Computed values

Formula & System & Method & d(H–Se) at the defect (64-atom host supercell, 1 k-point) [Å] \\
\hline
zinc(II) selenide (ZnSe) & H_{i}, trigonal C_3v center, charge q = +1 & HSE06 at r2SCAN's lattice & 1.465 \\